First-principles data

With transition-state theory on r²SCAN on r²SCAN+rVV10 geometries, we obtain for one HF molecule in amorphous phase of GeS2 (remark: not checked against measurements; a learned potential made the glass; may hold only below about 10^4 Pa; uncertain by an order of magnitude or more; a real film may be far more permeable) a median log10 gas permeability over 5 cells (mol·m⁻¹·s⁻¹·Pa⁻¹, dilute limit, 25 °C) of -15.9.

Calculations on one NH3 molecule in amorphous TiSi2O6 (at one cell's bottleneck, in a ring of 5 Ti, 7 Si and 12 O atoms, centred 1.95 Å from the nearest atom of the undisturbed glass, closest contact H to O 2.20 Å) with transition-state theory on r²SCAN+rVV10 (remark: not checked against measurements; a learned potential made the glass; a lower path may be missing; uncertain by an order of magnitude or more; a real film may be far more permeable) yield a common logarithm of that cell's permeation coefficient in mol/(m s Pa) for a dilute gas at 200 °C of -16.6, a common logarithm of that cell's permeation coefficient in mol/(m s Pa) for a dilute gas at 400 °C of -16.2 and a common logarithm of that cell's permeation coefficient in mol/(m s Pa) for a dilute gas at 900 °C of -15.6.

With transition-state theory on r²SCAN+rVV10, we obtain for one Kr atom in amorphous Al3O3N (at one cell's bottleneck, in a ring of 5 Al, 2 N and 3 O atoms, centred 1.84 Å from the nearest atom of the undisturbed glass, closest contact Kr to N 2.47 Å) (remark: not checked against measurements; a learned potential made the glass; bonds of the glass change; a lower path may be missing; uncertain by an order of magnitude or more; a real film may be far more permeable) a common logarithm of that cell's permeation coefficient in mol/(m s Pa) for a dilute gas at 25 °C of -131.7, a common logarithm of that cell's permeation coefficient in mol/(m s Pa) for a dilute gas at 200 °C of -88.4 and a common logarithm of that cell's permeation coefficient in mol/(m s Pa) for a dilute gas at 400 °C of -66.4.